r2SCAN gives trigonal In₂AgAuNi (P3m1, #156) (uniaxial ε_[112̄0] = -3%, ε⊥ = 0) a mean distance to the nearest neighbour of 2.661 Å, a shortest distance from Ni to its first shell of neighbours of 2.579 Å and a longest distance from Ni to its first shell of neighbours of 3.144 Å. PBEsol gives hexagonal Ta₂Ca₃O₃Se₄ (P6₃, #173) (keeping the Ca₃Ta₂O₃S₄ lattice) a mean distance to the nearest neighbour of 2.253 Å and a mean distance from the Se site to its first shell of neighbours of 2.603 Å. r²SCAN+D3(BJ) gives rhombohedral Cu₂Se₃ (R3̄m, #166) (keeping the Cu₂Te₃ lattice) a mean distance to the nearest neighbour of 2.523 Å and a mean distance from the Se site to its first shell of neighbours of 2.599 Å. r2SCAN predicts that Zr3Pt2Si4 (C2/m) (+1.5% biaxial strain in the (010) plane, other dimensions held) has a mean distance to the nearest neighbour of 2.528 Å, a shortest distance from Pt to its first shell of neighbours of 2.358 Å and a longest distance from Pt to its first shell of neighbours of 2.623 Å.